DFT results

| formula | system | functional | remark | quadrupole coupling C_Q of ⁶⁷Zn [MHz] | field-gradient asymmetry η |
|---|---|---|---|---|---|
| amorphous InGaZnO4 | Zn atom (bonded to 4 O at 1.88 to 2.04 Å), defect-free, quenched sample 1 | DFT (r2SCAN) | such values missed their lab check; a learned potential made the glass | -19.2 | 0.81 |